Na2Hf2Sb2O (I4/mmm)
functional: r2SCAN meta-GGA
crystallographic density Dx: 6.97 g cm⁻³
cohesion energy: 4.54 eV/atom
DOS at the Fermi level: 0.417 per eV per atom

ordered Cd0.25Zn0.75Se (P63mc, hexagonal)
functional: r2SCAN+rVV10
crystallographic density Dx: 5.44 g cm⁻³
energy relative to the most stable decomposition products: 12 meV/atom
cohesion energy: 2.94 eV/atom

IrPS (Pmn21)
functional: r2SCAN meta-GGA
crystallographic density Dx: 9.04 g cm⁻³
energy relative to the most stable decomposition products: 36 meV/atom
cohesion energy: 5.34 eV/atom
measured: IrPS (pyrite type): density 9.4 g/cm³ (298 K, X-ray density)

Ga1 In1 Mg1 O8 Zn4 (R3m, rhombohedral)
functional: r2SCAN meta-GGA
crystallographic density Dx: 5.63 g cm⁻³
energy relative to the most stable decomposition products: 21 meV/atom
cohesion energy: 4.29 eV/atom

H1 Mo3 N4 (P3m1, trigonal)
functional: DFT (PBEsol)
crystallographic density Dx: 7.62 g cm⁻³
energy relative to the most stable decomposition products: 101 meV/atom
DOS at the Fermi level: 0.35 per eV per atom

Al2 C1 Te1 (I-42d, tetragonal)
functional: r2SCAN meta-GGA
crystallographic density Dx: 4.31 g cm⁻³
energy relative to the most stable decomposition products: 103 meV/atom
cohesion energy: 4.53 eV/atom

Na1 Rb2 S2 Sb1 Se2 (Fmm2, orthorhombic)
functional: r2SCAN+rVV10
crystallographic density Dx: 3.75 g cm⁻³
energy relative to the most stable decomposition products: 6 meV/atom
cohesion energy: 3.15 eV/atom

Ba3N2 (R-3c)
functional: r2SCAN+rVV10
crystallographic density Dx: 5.63 g cm⁻³
energy relative to the most stable decomposition products: 111 meV/atom
cohesion energy: 3.82 eV/atom
measured: Ba3N2 (phase not stated): density 4.78 g/cm³ (298 K)